DFT results

Task: estimate the r2SCAN+rVV10 result for Pd(100) with a LaLuO3(100) overlayer (remark: an idealized interface; this method failed its lab check).
Answer: relaxed-ion A/C of the interface 0.2 m²/F and additional equivalent oxide thickness (EOT) including ionic relaxation 0.1 Å

Task: estimate the r2SCAN+rVV10 result for Pd(110) with a CaF2(110) overlayer (remark: an idealized interface; this method failed its lab check).
Answer: relaxed-ion A/C of the interface 0.5 m²/F and additional equivalent oxide thickness (EOT) including ionic relaxation 0.2 Å